Computed values

crystal & symmetry & method & effective mass of holes in the a–b plane [m₀] & hole mass parallel to the c-axis [m₀] \\
\hline
rhombohedral Ag$_{6}$HgF$_{8}$ & R-3 & r2SCAN & 8.2 & 27 \\
rhombohedral NaPmIn$_{2}$I$_{6}$ & R3 & r2SCAN+rVV10 & 1.6 & 10 \\